Calculated properties

r2SCAN meta-GGA gives YNiCu (Pmma) a lattice parameter a of 4.023 Å, a cell length b of 3.703 Å, a unit-cell edge length c of 7.121 Å, a density of 6.612 g/cc, a mean nearest-neighbour distance of 2.524 Å and a shortest interatomic distance of 2.311 Å.
HSE06 hybrid DFT gives CdZn$_6$Se$_3$Te$_4$ (R3m) a calculated largest eigenvalue gap in the neighborhood of the Fermi level of 0.996 eV and a calculated electronic gap between occupied and empty levels of 0.996 eV.
PBEsol+SOC predicts that the (110) surface of Sr$_2$Ru$_3$O$_8$ (C2/m) (film thickness 5.4 Å) has a total magnetic moment per atom of 0.14 μ_B/atom.
N12-SX gives ThTlTe$_2$Br (P2$_1$/m) a calculated min. direct gap of 2.076 eV.
HISS gives a freestanding sheet of Hf$_2$PtS$_3$Se$_3$ (Cm) (1 ML) a conduction-band effective mass of 0.37 m₀.
r2SCAN meta-GGA predicts that $\mathrm{Cl_{O}}$ (next to 2 Al) in brownmillerite-type Ca$_2$MnAlO$_5$ (1/20 substitution) (remark: doubtful: two programs disagree under PBEsol) has an electron spin polarization in an energy window around E$_F$ of 99.98 %.
r2SCAN meta-GGA gives $\mathrm{Na_{Ti}}$ in Ti$_2$Rh (I4/mmm) (1/18 substitution) a lattice parameter a of 3.065 Å, a unit-cell edge length c of 9.843 Å, an average nearest-neighbor distance at the 14-coordinate dopant site of 2.947 Å and a ΔV$_{atom}$/V$_{atom}$ of 1.101 %.
HISS gives Ag substituting for Ni (site 3 of 3) in Co3Pd2Ni3 (P3m1) (16.7% Ag) (remark: doubtful: the cells may be in different spin or electronic states, so their differences needn't come from the stated change) a near-Fermi-level density of states (DOS, window half-width ≈ 0.4 eV) of 0.287 states/eV per atom, an electron spin polarization in an energy window around E$_F$ of -24.14 %, a total spin magnetic moment of the cell of 17.09 μB and a largest on-site spin moment of 2.260 μB.
HSE06 hybrid DFT gives the (110) surface of Mg$_2$Sc$_3$Cu (P4/mmm) (film thickness 4.6 Å) a calculated bandgap energy of 0.00 eV.
HSE06 hybrid DFT predicts that the (100) surface of Ba2CdP2 (Cmc21) (8.9 Å film) has an electron affinity (EA) of 2.36 eV.
vdW-DF2 predicts that the (11$\bar{2}$0) surface of rock-salt SnTe (Fm$\bar{3}$m) (film thickness 17.8 Å) has an electron affinity (EA) of 4.35 eV. Experiment gives SnTe (cubic, Fm-3m) an electron affinity of 4.5 eV (298 K).
HSE06 hybrid DFT predicts that the (001) surface of ZrCuGe (Pnma) (11.0 Å film) has a near-Fermi-level density of states (DOS, window half-width ≈ 0.2 eV) of 0.432 states/eV per atom.
PET-OMAD-S (machine-learned potential) predicts that $\mathrm{Vac_{Se}}^{×}$ (site 2 of 4) in CdHg$_4$SSe$_4$ (Imm2) (vs. pure elements, 30 atoms/cell) has an energy of formation of 1.79 eV.
r2SCAN meta-GGA gives Ge substituting for Mo in cubic perovskite BaMoO3 (Pm-3m) (25% Ge) a lattice parameter a of 4.008 Å, an average nearest-neighbor distance at the 6-coordinate dopant site of 1.932 Å and a ΔV$_{atom}$/V$_{atom}$ of -2.256 %.
r2SCAN+SOC gives $\mathrm{Zr_{Y}}$ in YCo$_2$Ga$_2$ (Cmme) (1/6 substitution) (remark: doubtful: it includes the strain energy of another functional's geometry) an energy of substitution of 0.62 eV.
r2SCAN meta-GGA predicts that the (10-10) surface of InAl2P2As (P63mc) (6.9 Å film) has a calculated bandgap energy of 1.30 eV.